FeNiSi2 (Pmn21), (010) facet, film 5.3 angstroms in thickness by DFT (PBEsol) (remark: doubtful) -> density of states within about 0.2 eV of the Fermi level 1.368 states/eV per atom
PdAuSn8, (010) film, about 12 Å thick (on the ordered crystal's own axes) by r2SCAN meta-GGA -> density of states within about 0.2 eV of the Fermi level 0.389 states/eV per atom
TaN, thin film exposing the (11-20) face, approximately 10 Å thick by r2SCAN meta-GGA -> density of states within about 0.2 eV of the Fermi level 0.416 states/eV per atom
MgSn (Pmmn) by DFT-LDA -> density of states within about 0.2 eV of the Fermi level 0.467 states/eV per atom
NiAuCu2In2 (P3m1), (11-20) facet, film 4.4 angstroms in thickness by DFT-LDA -> density of states within about 0.2 eV of the Fermi level 0.422 states/eV per atom
Bi-I, (10-11) facet, film 7.5 angstroms in thickness by DFT (PBE) (remark: doubtful) -> density of states within about 0.2 eV of the Fermi level 0.186 states/eV per atom
V2NbTa2C5 (Immm) by rev-vdW-DF2 -> density of states within about 0.2 eV of the Fermi level 0.461 states/eV per atom
Ta2TiC3 (Immm), (001) surface, 4.7 Å film by r2SCAN meta-GGA -> density of states within about 0.2 eV of the Fermi level 0.660 states/eV per atom
AgO (P42/mmc), (101) surface, 11.1 Å film by DFT (PBEsol) -> density of states within about 0.2 eV of the Fermi level 0.492 states/eV per atom
MnFe2Ni3 (P2/m), (001) surface, 18.2 Å film by DFT (PBEsol) -> density of states within about 0.2 eV of the Fermi level 0.951 states/eV per atom, spin polarisation near the Fermi level -6.53 %, largest spin moment on one atom 2.855 μB
InSb (Pmmn), (010) surface, 9.1 Å film by DFT-LDA -> density of states within about 0.2 eV of the Fermi level 0.634 states/eV per atom
Cr2PAs (Pmn21), (100) surface, 7.8 Å film by PW91 (remark: doubtful) -> density of states within about 0.2 eV of the Fermi level 1.108 states/eV per atom